Calculations on gaseous InCl3(NCMe) (name: (acetonitrile)trichloroindium) with ωB97M-V//ωB97X-D3(BJ) yield a weight of In-centered 5s orbitals in the fragmented anion's excess-electron orbital of 40 %, a weight of Cl-centered 3p orbitals in the fragmented anion's excess-electron orbital of 32 %, a weight of In-centered 5p orbitals in the fragmented anion's excess-electron orbital of 22 %, a fraction of the fragmented anion's excess-electron orbital lying outside the occupied free-atom shells of 6 % and a √⟨r²⟩ for the orbital holding the added electron in the fragmented anion of 2.1 Å.
Calculations on gaseous InCl3(AsH3) (name: (arsine)trichloroindium) with ωB97M-V//ωB97X-D3(BJ) yield a weight of In-centered 5s orbitals in the fragmented anion's excess-electron orbital of 41 %, a weight of Cl-centered 3p orbitals in the fragmented anion's excess-electron orbital of 31 %, a weight of In-centered 5p orbitals in the fragmented anion's excess-electron orbital of 19 %, a fraction of the fragmented anion's excess-electron orbital lying outside the occupied free-atom shells of 7 % and a √⟨r²⟩ for the orbital holding the added electron in the fragmented anion of 2.2 Å.